Simulation summary

[r2SCAN meta-GGA] Ta2NiCaN4 (space group Cmcm, no. 63): volume per atom = 11.1 Å³ per atom
[r2SCAN meta-GGA] AlAgY (space group Imm2, no. 44): volume per atom = 21.5 Å³ per atom
[r2SCAN+U] MnCaO3 (space group R-3, no. 148): volume per atom = 11.5 Å³ per atom
[r2SCAN+rVV10] C3H5N13O2 (space group C2/c): volume per atom = 9.6 Å³ per atom